the gas-phase dissociative ionization e⁻ + Mn(allyl)2 → Mn(allyl)⁺ + allyl + 2 e⁻ was studied in CCSD(T)//ωB97X-D3(BJ) (remark: not checked against measurements; a large triples correction; a ground state's spin is unsure), where its 0 K thermochemical threshold energy equals 8.99 eV.
the gas-phase dissociative ionization e⁻ + Te(NH2)(NEt2) → Te(NEt2)⁺ + NH2 + 2 e⁻ was studied in PBE0-D3(BJ)//ωB97X-D3(BJ) (remark: not checked against measurements; a ground state's spin is unsure), where its 0 K thermochemical threshold energy equals 9.37 eV.
the gas-phase dissociative electron attachment e⁻ + BMe3(PMe3) → BMe2(PMe3) + CH3⁻ was studied in B2GP-PLYP-D3(BJ)//ωB97X-D3(BJ) (remark: not checked against measurements), where its 0 K thermochemical threshold energy equals 3.60 eV.
Within B2GP-PLYP-D3(BJ)//ωB97X-D3(BJ), the gas-phase dissociative electron attachment e⁻ + MgCp(CF3) → MgCp⁻ + CF3 (remark: not checked against measurements) is found to have a 0 K thermochemical threshold energy of 1.99 eV.
the gas-phase ion-pair formation e⁻ + SiH(NMe2) → SiH⁻ + NMe2⁺ (rearranged) + e⁻ was studied in CCSD(T)//ωB97X-D3(BJ) (remark: not checked against measurements), where its 0 K thermochemical threshold energy equals 8.60 eV.
the gas-phase dissociative electron attachment e⁻ + MoCl(NCMe)2 → Mo(NCMe)2 + Cl⁻ (NCMe: acetonitrile) was studied in CCSD(T)//ωB97X-D3(BJ) (remark: not checked against measurements; some of this molecule's thresholds have a large triples correction), where its 0 K thermochemical threshold energy equals 1.14 eV.
the gas-phase ion-pair formation e⁻ + P(NH2)(NHtBu)2 → P(NH2)(NHtBu)⁻ + NHtBu⁺ (rearranged) + e⁻ was studied in r2SCAN-D4//ωB97X-D3(BJ) (remark: not checked against measurements), where its 0 K thermochemical threshold energy equals 7.60 eV.
the gas-phase ion-pair formation e⁻ + YCp2H → YCpH⁺ + Cp⁻ + e⁻ was studied in r2SCAN-D4//ωB97X-D3(BJ) (remark: not checked against measurements), where its 0 K thermochemical threshold energy equals 8.15 eV.
Within ωB97M-V//ωB97X-D3(BJ), the gas-phase dissociative electron attachment e⁻ + Y(vinyl)3 → Y(vinyl)2⁻ + C2H3 (remark: not checked against measurements) is found to have a 0 K thermochemical threshold energy of 2.89 eV.
the gas-phase dissociative ionization e⁻ + CF3CHFCF3 → i-C3F7 + H⁺ + 2 e⁻ (parent molecule: 1,1,1,2,3,3,3-heptafluoropropane) was studied in CCSD(T)//ωB97X-D3(BJ), where its 0 K thermochemical threshold energy equals 17.99 eV.
Within PBE0-D3(BJ)//ωB97X-D3(BJ), the gas-phase dissociative electron attachment e⁻ + SeMe(tBu) → Se(tBu)⁻ + CH3 (remark: not checked against measurements) is found to have a 0 K thermochemical threshold energy of 0.82 eV.
the gas-phase dissociative electron attachment e⁻ + ScCp2(SH) → ScCp2⁻ + SH was studied in B2GP-PLYP-D3(BJ)//ωB97X-D3(BJ) (remark: not checked against measurements; a ground state's spin is unsure), where its 0 K thermochemical threshold energy equals 4.07 eV.
Within CCSD(T)//ωB97X-D3(BJ), gas-phase negative ion formation via e⁻ + HfF<sub>4</sub>(OH<sub>2</sub>) → HfF<sub>3</sub>(OH<sub>2</sub>) + F⁻ (remark: not checked against measurements) is found to have a 0 K thermochemical threshold energy of 3.66 eV.
Within B2GP-PLYP-D3(BJ)//ωB97X-D3(BJ), the gas-phase dissociative electron attachment e⁻ + PtMe3(NH2) → PtMe2(NH2)⁻ + CH3 (remark: not checked against measurements) is found to have a 0 K thermochemical threshold energy of -0.03 eV.
Within PBE0-D3(BJ)//ωB97X-D3(BJ), electron-impact ion-pair formation from gas-phase NbCl<sub>5</sub>(C<sub>2</sub>H<sub>4</sub>) producing NbCl<sub>5</sub>⁻ and C<sub>2</sub>H<sub>4</sub>⁺ (remark: not checked against measurements) is found to have a 0 K thermochemical threshold energy of 7.31 eV.
Within CCSD(T)//ωB97X-D3(BJ), the gas-phase dissociative ionization e⁻ + Y(NHMe)3 → Y(NHMe)2⁺ + NHMe + 2 e⁻ (remark: not checked against measurements) is found to have a 0 K thermochemical threshold energy of 9.17 eV.
the gas-phase ion-pair formation e⁻ + Zr(OMe)4(NCMe) → Zr(OMe)4⁻ + MeCN⁺ + e⁻ (NCMe: acetonitrile) was studied in B2GP-PLYP-D3(BJ)//ωB97X-D3(BJ) (remark: not checked against measurements), where its 0 K thermochemical threshold energy equals 12.98 eV.
Within B2GP-PLYP-D3(BJ)//ωB97X-D3(BJ), the gas-phase dissociative ionization e⁻ + GaMe2(iPr-amd) → GaMe(iPr-amd) + CH3⁺ + 2 e⁻ (iPr-amd: N,N'-diisopropylacetamidinato) (remark: not checked against measurements) is found to have a 0 K thermochemical threshold energy of 13.08 eV.
Within CCSD(T)//ωB97X-D3(BJ), gas-phase negative ion formation via e⁻ + Mo(SiH<sub>3</sub>)F<sub>5</sub> → Mo(SiH<sub>3</sub>)F<sub>4</sub> + F⁻ (remark: not checked against measurements; some of this molecule's thresholds have a large triples correction) is found to have a 0 K thermochemical threshold energy of 0.17 eV.
Within ωB97M-V//ωB97X-D3(BJ), electron-impact ion-pair formation from gas-phase Nb(C(CH3)3)F<sub>4</sub>, e⁻ + Nb(C(CH3)3)F<sub>4</sub> → NbF<sub>4</sub>⁻ + (CH3)3C⁺ + e⁻ (remark: not checked against measurements; far from the other functionals) is found to have a 0 K thermochemical threshold energy of 6.92 eV.
Within B2GP-PLYP-D3(BJ)//ωB97X-D3(BJ), the gas-phase dissociative ionization e⁻ + Mg(EtCp)F → Mg(EtCp) + F⁺ + 2 e⁻ (remark: not checked against measurements) is found to have a 0 K thermochemical threshold energy of 23.43 eV.
the gas-phase dissociative electron attachment e⁻ + SbMe2(OiPr) → SbMe2 + OiPr⁻ was studied in PBE0-D3(BJ)//ωB97X-D3(BJ) (remark: not checked against measurements), where its 0 K thermochemical threshold energy equals 1.25 eV.